Crystal, Symmetry, Method, Atomic volume [Å^3/atom]
monoclinic CoPO₄, C2/m, PET-OMAD-S+D3(BJ) (machine-learned potential), 9.3